Computed values

* BaSrRh2Co2As4 (C222, no. 21): r²SCAN density 7.128 g/cm³, mean distance to the nearest neighbour 2.574 Å, lattice constant a 5.573 Å, lattice constant b 12.71 Å, lattice constant c 5.577 Å, mean distance from Sr to its 8 nearest neighbours 3.337 Å
* Mg2Sc2MoWO8 (C2/m, no. 12), at 15 GPa: HISS (remark: not the ground state) theoretical smallest direct gap 2.602 eV, largest spin moment on one atom 1.720 μB
* GaPV2O8 (C2/m, no. 12), in the unit cell of AlGaV2O8: r²SCAN largest spin moment on one atom 0.753 μB
* TiNbAu (P4/nmm, no. 129): SevenNet-0 (machine-learned potential) energy of formation -0.31 eV/atom
* BaMg4GeSi2 (P4/mmm): SG4 energy of formation -0.36 eV/atom
* GaAlNAs (Cc, no. 9): r²SCAN mean electron mass 0.14 m_e
* CuGePSe (R3m): r²SCAN (remark: without LO-TO splitting) top optical phonon 382 cm-1
* HfV2C (Cmmm): MACE-MPA-0 (machine-learned potential) shear modulus (Hill average) 36.35 GPa, Young's modulus (Hill average) 100.9 GPa, Poisson's ratio (Hill average) 0.388, longitudinal speed of sound in a polycrystal 4.775 km/s, transverse speed of sound in a polycrystal 2.041 km/s, elastic Debye temperature 285.5 K
* Ta6IrPd (I4/mmm): rVV10 energy of formation -0.23 eV/atom
* WMoTiC3 (P-6, no. 174): PET-OMat-S (machine-learned potential) bulk modulus 299 GPa
* VTe2 (P-3m1, no. 164), in the unit cell of SnTe2: rVV10 mean distance to the nearest neighbour 2.879 Å, mean distance from the V site to its 6 nearest neighbours 2.879 Å
* AsOF (Pna2_1, no. 33): revPBE0 theoretical smallest direct gap 6.469 eV
* Mg2ZrO4 (Pbam): LDA hole mass (harmonic mean over directions) 0.894 m_e
* Y6Zn4AlGa (C2/m, no. 12): PET-OMAD-S (machine-learned potential) (remark: without LO-TO splitting) top optical phonon 252 cm-1
* In3Ga4PAs6 (Cm, no. 8): PBEsol volume 24.5 Å³/atom
* ordered Zn0.5Hg0.5S (Pmn2_1, no. 31): Stillinger-Weber (force field) lowest optical phonon at the zone centre (negative if imaginary) 27.94 cm⁻¹
* AgCu (Pm-3m): r²SCAN volume 14.4 Å³/atom
* Sr2Cu (I4/mmm, no. 139): LDA volume 31.3 Å³/atom
* Pd5IrAg2 (P2/m, no. 10): PBEsol bulk modulus 196 GPa
* BaSrHf2O6 (Imm2, no. 44): LDA (remark: doubtful) hole mass (harmonic mean over directions) 2.430 m_e
* PtZr2S3Se3 (P3m1, no. 156): rVV10 volume 23.3 Å³/atom
* In3Sn2PbSb3 (R3, no. 146): PBEsol bulk modulus 42 GPa
* Ge3Ga3Sb3SeS2 (P31m, no. 157), -1% uniaxial strain parallel to [11-20]: r2SCAN+D3(BJ) energy relative to the unstrained cell 0.692 meV/atom, uniaxial stress, positive in tension -0.845 GPa
* zinc-blende BP, -2.4% uniaxial strain parallel to [001]: HSE06 theoretical band gap 1.47 eV; vs observed: unstrained BP (adamantine, F-43m): band gap = 2.0 eV (300 K)
* K2MnCl4Br2 (I4/mmm, no. 139): PBEsol (remark: without LO-TO splitting) top optical phonon 347 cm-1
* PtAg2Cu4 (I4/mmm, no. 139): EAM (force field) (remark: doubtful: it relaxed to a cell whose proportions differ from the given one's by over 8%) elastic constant C44 45.37 GPa, Poisson's ratio (Hill average) 0.380, longitudinal speed of sound in a polycrystal 3.743 km/s, transverse speed of sound in a polycrystal 1.646 km/s, elastic Debye temperature 223.1 K
* BeZn3S2Se2 (Cmm2, no. 35), +1% isotropic strain within the (001) plane: PBEsol static permittivity 9.3
* Ti5VNiPd (Pmm2): PBEsol lowest optical phonon at the zone centre (negative if imaginary) 147.8 cm⁻¹
* Pb3S2Se (Cmcm, no. 63): OFR2 hole mass (harmonic mean over directions) 0.301 m_e
* MgCd5Se6 (C222, no. 21): PBEsol+D3(BJ) theoretical smallest direct gap 1.011 eV
* Ni6HfAl (P-6m2): HSE06 (remark: without LO-TO splitting) top optical phonon 295 cm-1
* TiHfCN (Pmm2, no. 25): MACE-MPA-0 (machine-learned potential) volume 11.5 Å³/atom